First-principles data

Formula & Space group & System & Theory & Remark & Result \\
\hline
Hf2N4NbZr & #187 & - & PET-MAD-S 1.6 (machine-learned potential) & - & lowest Γ-point phonon frequency excluding acoustic modes (imaginary reported as negative) 91.23 1/cm \\
ordered Ga0.875Al0.125S & #156 & - & HSE06+D3(BJ) & - & calculated bandgap energy 2.0 eV \\
CaO6SnY2 & #146 & +4.5% (10-10) biaxial strain & HSE06 & - & calculated bandgap energy 4.9 eV \\
ordered Mg0.5Cd0.25Zn0.25S & #38 & - & PET-OMAD-S+D3(BJ) (machine-learned potential) & - & lowest Γ-point phonon frequency excluding acoustic modes (imaginary reported as negative) 42.23 1/cm; lattice thermal conductivity at 300 K, averaged over x, y and z 6.986 W m-1 K-1; isotropic average of the lattice thermal conductivity tensor at 300 K in the absence of isotopic disorder 7.188 W m-1 K-1 \\
Sn2GeSi5 & P3m1 & -0.8% biaxial strain in the (0001) plane & HSE06 & - & E_strained − E_unstrained 1.743 meV per atom; avg. in-plane stress (+ = tension) -1.488 GPa \\
Cs2Te5 & C2/m & - & AM05 & - & hole effective mass mh* harmonically averaged over directions 0.422 mₑ \\
AgF4Sc & #123 & - & r2SCAN & doubtful & hole effective mass mh* harmonically averaged over directions 4.576 mₑ \\
AlGa3Sb2Bi2 & Fmm2 & - & PBEsol & - & longitudinal wave velocity of the polycrystalline aggregate 3.624 km s⁻¹; transverse elastic wave velocity in the polycrystal 2.040 km s⁻¹; Debye temperature from elastic constants 217.0 K \\